Computed values

tetragonal W2CaBaS8 [I-4, no. 82] | PBEsol (remark: doubtful: the cell and its end members may not have kept one structure) | energy of mixing ΔE_mix (reference states: BaWS4 and CaWS4, both in space group I41/a) 12.38 meV atom⁻¹